First-principles data

## H-terminated Ge(110) (one H per top Ge atom) with 8.8 H per nm² replaced by Br, reaction H(surface) + 1/2 Br2(g) → Br(surface) + 1/2 H2(g), A = 1.36 nm² per surface cell
rev-vdW-DF2//r2SCAN+rVV10 results
remark: r2SCAN+rVV10 missed its lab check on metals; a rebuilt layer, which a real surface needn't reach
mean reaction energy (from zero up to this coverage): -1.09 eV